IrRu₃Sc₂ (R3̄m) was studied in DFT (PBEsol), where its bulk modulus equals 216 GPa.

Zn₂CuHf₃ (P4/mmm) was studied in MACE-MPA-0 (machine-learned potential), where its bulk modulus equals 111 GPa.

Zn₄Hg₃Se₇ (R3) was studied in DFT (PBEsol), where its bulk modulus equals 58 GPa.

Ti₃ZrF₈ (R3m) was studied in PET-MAD-S 1.6+D3(BJ) (machine-learned potential), where its bulk modulus equals 50 GPa.

Within DFT (PBEsol), Sr₂ZnSbBi (Cmc2₁) is found to have a bulk modulus of 33 GPa.

Be₂AsN₃ (Cmc2₁) was studied in PET-OMAD-S (machine-learned potential), where its bulk modulus equals 190 GPa.

Within DFT (PBEsol), PbThRbCsS₄ (P2/m) is found to have a bulk modulus of 40 GPa.

RbCuZnSe2 (Cmme) was studied in DFT (PBEsol), where its bulk modulus equals 23 GPa.

Within SevenNet-l3i5 (machine-learned potential), Zr3Rh2PdAl3 (P-62m) is found to have a bulk modulus of 137 GPa.

Within DFT (r2SCAN), In₂AlAg₃Pd₃Pt₃ (Cmm2) is found to have a bulk modulus of 149 GPa.

ZrVS4 (P2/m) was studied in rVV10, where its bulk modulus equals 42 GPa.

RhCu2Al2 (P3m1) was studied in PET-MAD-S 1.6 (machine-learned potential), where its bulk modulus equals 133 GPa.

Within PET-MAD-S 1.6 (machine-learned potential), AgCsSe (P4/nmm) is found to have a bulk modulus of 23 GPa.

Within PET-OMat-S (machine-learned potential), Al₂GaLa₂Ge (P6̄m2) is found to have a bulk modulus of 67 GPa.

AuPdHf₂ (Fm3̄m) was studied in PET-OMat-S (machine-learned potential), where its bulk modulus equals 146 GPa.

AlIn5N6 (R3) was studied in DFT (PBEsol), where its bulk modulus equals 144 GPa.

Within SevenNet-0 (machine-learned potential), Ga₂In₃As₂P₃ (R3m) is found to have a bulk modulus of 52 GPa.

Within DFT (PBEsol), IrBiS (Pca21) is found to have a bulk modulus of 147 GPa.

ZnPdY₄ (P4/mmm) was studied in DFT (PBEsol), where its bulk modulus equals 58 GPa.

Within rVV10, TaZrS3Te (P3m1) is found to have a bulk modulus of 46 GPa.

Zn₃Mg₃SiO₈ (C2/m) was studied in SevenNet-l3i5 (machine-learned potential), where its bulk modulus equals 145 GPa.

Within PET-OMAD-S (machine-learned potential), SnGaPd (F4̄3m) is found to have a bulk modulus of 93 GPa.

Mo₄TaNb₃ (P4/mmm) was studied in MACE-MPA-0 (machine-learned potential), where its bulk modulus equals 259 GPa.

Within DFT (r2SCAN), PtHfSi (Pnma) is found to have a bulk modulus of 209 GPa.

Within MACE-MPA-0 (machine-learned potential), CuNbB (P6̄2m) is found to have a bulk modulus of 214 GPa.

Within DFT (PBEsol), LiNa₃Rb₂H₆ (C2) is found to have a bulk modulus of 18 GPa.

Within PET-OMat-S (machine-learned potential), In2Al3As3Bi2 (R3m) is found to have a bulk modulus of 43 GPa.

Cu₂RhSc (P4/mmm) was studied in PET-MAD-S 1.6 (machine-learned potential), where its bulk modulus equals 143 GPa.

Within DFT (PBEsol), NaLiBe2P2 (P-3m1) is found to have a bulk modulus of 55 GPa.

Within DFT (PBEsol), MnSr₂SO₆ (Fm3̄m) (remark: not the ground state) is found to have a bulk modulus of 156 GPa.

Measurements on Y2O3 (Ia-3) find a bulk modulus of 145 GPa. Within DFT (r2SCAN), Y2O3 (R-3c) is found to have a bulk modulus of 148 GPa.

Within PET-OMAD-S (machine-learned potential), TaAs₂ (tantalum diarsenide) (P4/nmm) is found to have a bulk modulus of 145 GPa.